Calculated properties

NaBeAs (P63/mmc), Fe substituting for Be, 1 in 8
functional: MS2
remark: doubtful: it includes the strain energy of another functional's geometry
substitution energy E_sub: 1.74 eV